Computed values

Li incorporated on the Zn sublattice in InGaZnO4 in P2/m (Ga and Zn ordered in rows, charge +1, spin 1, about C1 symmetry, nucleus: Ga with 5 O at 1.87 to 2.13 Å, 1.91 Å from the atom with the most spin) was studied in HSE06, where its quadrupole coupling eQVzz/h of ⁶⁹Ga equals -14.9 MHz, its field-gradient asymmetry η equals 0.81, its net spin on the atom (in its Voronoi cell) equals -0.011 electrons, its net s spin on the atom (in its PAW sphere) equals -0.005 electrons and its net p spin on the atom (in its PAW sphere) equals -0.010 electrons.

Within DD-PBE0 on HSE06 geometries, Cr on Ga's site in wurtzite GaN in P63mc (charge +1, spin 1, about C3v symmetry, nucleus: Ga with 4 N at 1.94 to 1.99 Å, 3.2 Å from the atom with the most spin, mean of 3 alike) is found to have a quadrupole coupling eQVzz/h of ⁶⁹Ga of 13.9 MHz and a net spin on the atom (in its Voronoi cell) of 0.006 electrons.

Mg incorporated on the Ga sublattice complexed with a missing O atom in beta-Ga2O3 in C2/m (charge 0, spin 1/2, on the O site with 3 Ga at a mean 1.91 Å and the Ga site with 6 O at a mean 2.00 Å, about C1 symmetry, nucleus: Ga with 3 O at 1.84 to 1.87 Å, with the most spin) was studied in r²SCAN on HSE06 geometries (remark: this charge is never the stable one), where its quadrupole coupling eQVzz/h of ⁶⁹Ga equals 18.3 MHz and its net spin on the atom (in its Voronoi cell) equals 0.464 electrons.